* Hf$_{0.5}$Zr$_{0.5}$O$_{2}$ + 6.25 at.% Te (cation basis), orthorhombic Pbca, antipolar, stress-free, one quasi-random Hf15Zr15Te2O64 cell: r2SCAN+rVV10 mean Bader net atomic charge on tellurium 2.48 e, mean Bader net atomic charge on hafnium 2.73 e, mean Bader net atomic charge on zirconium 2.69 e, mean Bader net atomic charge on oxygen -1.35 e
* Pbcn-phase HfO$_{2}$ with Te substituting 3.12% of the cations, stress-free, one quasi-random Hf31TeO64 cell: r2SCAN+rVV10 mean Bader net atomic charge on tellurium 2.50 e, mean Bader net atomic charge on hafnium 2.74 e, mean Bader net atomic charge on oxygen -1.37 e
* polar Pca2₁ phase of Hf$_{0.5}$Zr$_{0.5}$O$_{2}$ with 12.5 cat.% Te, stress-free, one quasi-random Hf14Zr14Te4O64 cell: r2SCAN+rVV10 mean Bader net atomic charge on tellurium 2.47 e, mean Bader net atomic charge on hafnium 2.73 e, mean Bader net atomic charge on zirconium 2.69 e, mean Bader net atomic charge on oxygen -1.34 e